First-principles data

At the HSE06 level, C1 La4 S1 Se2 (P2/m) shows a calculated E_gap of 0.00 eV.

According to r2SCAN+U, K₂MnCl₄·2H₂O (I4̄2m) has an E_above_hull of 11 meV per atom and a theoretical density of 2.34 g/cm³. Experiment gives K2MnCl4(H2O)2 (tetragonal, I4/mmm) a density of 2.221 g/cm³ (flotation).

According to r²SCAN, Au1 Co2 Ta2 (P4/mbm) has an imaginary part of the dielectric constant due to interband transitions at 0.5 eV of 52, an imaginary part of the dielectric constant due to interband transitions at 0.75 eV of 34, an imaginary part of the dielectric constant due to interband transitions at 1 eV of 29, an imaginary part of the dielectric constant due to interband transitions at 1.25 eV of 27, an imaginary part of the dielectric constant due to interband transitions at 1.5 eV of 21 and an imaginary part of the dielectric constant due to interband transitions at 2 eV of 23.

According to r²SCAN, Nb2 Pt9 Zn1 (P4/mmm) has a worst-axis ρ0λ of 49.7 ×10⁻¹⁶ Ω m².